Calculated properties

When Au5Sb (space group Cmmm) is calculated with r2SCAN meta-GGA, the absorption cross section per unit volume of a small sphere in water from 400 to 700 nm is 18 μm²/μm³ and the absorption cross section per unit volume of a small sphere in water from 700 to 1350 nm is 3.2 μm²/μm³.

When ZrCoAl (space group Pnma) is calculated with r2SCAN meta-GGA, the absorption cross section per unit volume of a small sphere in water from 400 to 700 nm is 14 μm²/μm³ and the absorption cross section per unit volume of a small sphere in water from 700 to 1350 nm is 4.0 μm²/μm³.

When YbAg2Si2 (space group I4/mmm) is calculated with r2SCAN meta-GGA, the absorption cross section per unit volume of a small sphere in water from 400 to 700 nm is 18 μm²/μm³ and the absorption cross section per unit volume of a small sphere in water from 700 to 1350 nm is 9.5 μm²/μm³.

When Y2NiAl3 (space group P63/mmc) is calculated with r2SCAN meta-GGA, the absorption cross section per unit volume of a small sphere in water from 400 to 700 nm is 14 μm²/μm³ and the absorption cross section per unit volume of a small sphere in water from 700 to 1350 nm is 6.5 μm²/μm³.

We ran r2SCAN meta-GGA on Ca2Ni4Ge3Si (space group P-4m2) and found that its absorption cross section per unit volume of a small sphere in water from 400 to 700 nm is 29 μm²/μm³ and its absorption cross section per unit volume of a small sphere in water from 700 to 1350 nm is 5.0 μm²/μm³.

When Sr2Zn4Ge3Si (space group P-4m2) is calculated with r2SCAN meta-GGA, the absorption cross section per unit volume of a small sphere in water from 400 to 700 nm is 10 μm²/μm³ and the absorption cross section per unit volume of a small sphere in water from 700 to 1350 nm is 7.2 μm²/μm³.

We ran r2SCAN meta-GGA on Zr2Ga2Al (space group P4/mbm) and found that its absorption cross section per unit volume of a small sphere in water from 400 to 700 nm is 11 μm²/μm³ and its absorption cross section per unit volume of a small sphere in water from 700 to 1350 nm is 4.3 μm²/μm³.

When MnCo3 (space group I4/mmm) is calculated with r2SCAN meta-GGA, the absorption cross section per unit volume of a small sphere in water from 400 to 700 nm is 15 μm²/μm³ and the absorption cross section per unit volume of a small sphere in water from 700 to 1350 nm is 4.4 μm²/μm³.

When Mg5Ag (space group P-62m) is calculated with r2SCAN meta-GGA, the absorption cross section per unit volume of a small sphere in water from 400 to 700 nm is 5.4 μm²/μm³ and the absorption cross section per unit volume of a small sphere in water from 700 to 1350 nm is 1.8 μm²/μm³.

We ran r2SCAN meta-GGA on Ca2AgIn5 (space group I4/mmm) and found that its absorption cross section per unit volume of a small sphere in water from 400 to 700 nm is 12 μm²/μm³ and its absorption cross section per unit volume of a small sphere in water from 700 to 1350 nm is 2.2 μm²/μm³.

When CaMgIn3 (space group I-4m2) is calculated with r2SCAN meta-GGA, the absorption cross section per unit volume of a small sphere in water from 400 to 700 nm is 11 μm²/μm³ and the absorption cross section per unit volume of a small sphere in water from 700 to 1350 nm is 5.1 μm²/μm³.

We ran r2SCAN meta-GGA on Sr2Pd4ZnSb3 (space group P-4m2) and found that its absorption cross section per unit volume of a small sphere in water from 400 to 700 nm is 31 μm²/μm³ and its absorption cross section per unit volume of a small sphere in water from 700 to 1350 nm is 7.2 μm²/μm³.

We ran r2SCAN meta-GGA on Mg2Rh3As (space group R-3m) and found that its absorption cross section per unit volume of a small sphere in water from 400 to 700 nm is 17 μm²/μm³ and its absorption cross section per unit volume of a small sphere in water from 700 to 1350 nm is 4.5 μm²/μm³.

When In4GaBi3 (space group C2/m) is calculated with r²SCAN+rVV10, the absorption cross section per unit volume of a small sphere in water from 400 to 700 nm is 6.6 μm²/μm³ and the absorption cross section per unit volume of a small sphere in water from 700 to 1350 nm is 1.6 μm²/μm³.

We ran r2SCAN meta-GGA on Ca2InN (space group Cmcm) and found that its absorption cross section per unit volume of a small sphere in water from 400 to 700 nm is 23 μm²/μm³ and its absorption cross section per unit volume of a small sphere in water from 700 to 1350 nm is 5.5 μm²/μm³.

We ran r2SCAN meta-GGA on Y2PtAuAl4 (space group Amm2) and found that its absorption cross section per unit volume of a small sphere in water from 400 to 700 nm is 14 μm²/μm³ and its absorption cross section per unit volume of a small sphere in water from 700 to 1350 nm is 4.2 μm²/μm³.

We ran r2SCAN meta-GGA on CaCuAu4Zn2 (space group R-3m) and found that its absorption cross section per unit volume of a small sphere in water from 400 to 700 nm is 24 μm²/μm³ and its absorption cross section per unit volume of a small sphere in water from 700 to 1350 nm is 2.7 μm²/μm³.

When Hf10NbAlSb4 (space group I422) is calculated with r2SCAN meta-GGA, the absorption cross section per unit volume of a small sphere in water from 400 to 700 nm is 15 μm²/μm³ and the absorption cross section per unit volume of a small sphere in water from 700 to 1350 nm is 5.3 μm²/μm³.

When BaIr2GaGe (space group P4/nmm) is calculated with r2SCAN meta-GGA, the absorption cross section per unit volume of a small sphere in water from 400 to 700 nm is 16 μm²/μm³ and the absorption cross section per unit volume of a small sphere in water from 700 to 1350 nm is 5.7 μm²/μm³.

We ran r2SCAN meta-GGA on Co3Ni (space group P4/mmm) and found that its absorption cross section per unit volume of a small sphere in water from 400 to 700 nm is 14 μm²/μm³ and its absorption cross section per unit volume of a small sphere in water from 700 to 1350 nm is 3.5 μm²/μm³.

We ran r²SCAN+rVV10 on TlPdTe (space group C2/m) and found that its absorption cross section per unit volume of a small sphere in water from 400 to 700 nm is 15 μm²/μm³ and its absorption cross section per unit volume of a small sphere in water from 700 to 1350 nm is 3.7 μm²/μm³.

When PdAu4Zn5 (space group P4/mmm) is calculated with r2SCAN meta-GGA, the absorption cross section per unit volume of a small sphere in water from 400 to 700 nm is 22 μm²/μm³ and the absorption cross section per unit volume of a small sphere in water from 700 to 1350 nm is 0.95 μm²/μm³.

When CaIr2GaAs (space group P4/nmm) is calculated with r2SCAN meta-GGA, the absorption cross section per unit volume of a small sphere in water from 400 to 700 nm is 18 μm²/μm³ and the absorption cross section per unit volume of a small sphere in water from 700 to 1350 nm is 6.5 μm²/μm³.

We ran r2SCAN meta-GGA on BaAu2ZnAl (space group I-4m2) and found that its absorption cross section per unit volume of a small sphere in water from 400 to 700 nm is 20 μm²/μm³ and its absorption cross section per unit volume of a small sphere in water from 700 to 1350 nm is 5.1 μm²/μm³.

When Ti3VN4 (space group Pm-3m) is calculated with r2SCAN meta-GGA, the absorption cross section per unit volume of a small sphere in water from 400 to 700 nm is 35 μm²/μm³ and the absorption cross section per unit volume of a small sphere in water from 700 to 1350 nm is 4.4 μm²/μm³.

When ordered TiGa1.5Al1.5 (space group Pmmm) is calculated with r2SCAN meta-GGA, the absorption cross section per unit volume of a small sphere in water from 400 to 700 nm is 12 μm²/μm³ and the absorption cross section per unit volume of a small sphere in water from 700 to 1350 nm is 7.4 μm²/μm³.

When Ca3LaAu2 (space group Pmc21) is calculated with r2SCAN meta-GGA, the absorption cross section per unit volume of a small sphere in water from 400 to 700 nm is 40 μm²/μm³ and the absorption cross section per unit volume of a small sphere in water from 700 to 1350 nm is 5.9 μm²/μm³.

We ran r²SCAN+rVV10 on TaWSe4 (space group P-6m2) and found that its absorption cross section per unit volume of a small sphere in water from 400 to 700 nm is 4.7 μm²/μm³ and its absorption cross section per unit volume of a small sphere in water from 700 to 1350 nm is 1.9 μm²/μm³.

We ran r2SCAN meta-GGA on V15Ru (space group Pm-3m) and found that its absorption cross section per unit volume of a small sphere in water from 400 to 700 nm is 10 μm²/μm³ and its absorption cross section per unit volume of a small sphere in water from 700 to 1350 nm is 5.3 μm²/μm³.

When PaCo5P2 (space group Immm) is calculated with r2SCAN meta-GGA, the absorption cross section per unit volume of a small sphere in water from 400 to 700 nm is 12 μm²/μm³ and the absorption cross section per unit volume of a small sphere in water from 700 to 1350 nm is 3.1 μm²/μm³.

We ran r2SCAN meta-GGA on SrPt2InGe (space group P21/m) and found that its absorption cross section per unit volume of a small sphere in water from 400 to 700 nm is 26 μm²/μm³ and its absorption cross section per unit volume of a small sphere in water from 700 to 1350 nm is 5.8 μm²/μm³.

When Y3Rh4Ga2 (space group C2/m) is calculated with r2SCAN meta-GGA, the absorption cross section per unit volume of a small sphere in water from 400 to 700 nm is 16 μm²/μm³ and the absorption cross section per unit volume of a small sphere in water from 700 to 1350 nm is 5.4 μm²/μm³.